{"compound": "α-quartz SiO2(0001) with 9.7 geminal silanols per nm²", "system": "reaction O-H* + SiMe3(NMe2) → O-SiMe3* + HNMe2 (first ligand exchange), 1.44 nm² cell", "method": "ωB97M-V//r2SCAN+rVV10", "remark": "r2SCAN+rVV10 missed its lab check on barriers", "activation barrier (from the adsorbed state) [eV]": 0.28, "transition-state energy (relative to the separated reactants) [eV]": -0.41, "reverse barrier (from the adsorbed products) [eV]": 0.80, "overall barrier (largest rise from any state to a later one, desorption included) [eV]": 0.35}
{"compound": "Si(110) slab with one H adsorbed on each Si atom of the top layer", "system": "reaction Si-H* + BCl3 → Si-Cl* + BHCl2, 1.25 nm² cell", "method": "r2SCAN+rVV10", "remark": "this method missed its lab check on barriers", "activation barrier (from the adsorbed state) [eV]": 1.01, "transition-state energy (relative to the separated reactants) [eV]": 0.74}